compound; symmetry; system; method; remark; result
MnHgS2; P-4m2, No. 115; -; LDA; not the ground state; largest spin moment on one atom 4.169 μB
double perovskite Ba2CaTeO6; -; at p = 3 GPa; MACE-MPA-0 (machine-learned potential); -; volume 15.0 Å³/atom